First-principles data

- bare RuAl(110) surface, N atom (bonded to 2 C and Ta; one of 3 alike) of intact adsorbed Ta(NMe2)5, coverage 1.00 per nm²: r²SCAN ΔSCF on r²SCAN+rVV10 geometries (remark: its lab check passed, but had no case like this; at best metastable, as a reacted form is lower) N 1s core-level binding energy relative to EF (calibrated against one experimental peak) 397.86 eV